With r²SCAN, we obtain for AuSn [Fm-3m] an absorption cross section per unit volume of a small sphere in water from 400 to 700 nm of 6.1 μm²/μm³ and an absorption cross section per unit volume of a small sphere in water from 700 to 1350 nm of 1.8 μm²/μm³.